Simulation summary

## SnGe2SiO8 [Cmmm, orthorhombic], neutral Ge vacancy, 24-atom cell, from the pure elements
rSCAN results
remark: doubtful: it includes the strain energy of another functional's geometry
defect formation energy: 11.66 eV

## Nb6Mo5Co [Immm], (001) surface, 13.5 Å film
r2SCAN meta-GGA results
nearest-neighbor distance averaged over all atoms: 2.701 Å
slab thickness d between the centres of the outermost atoms: 11.21 Å
minimum nearest-neighbour distance: 2.653 Å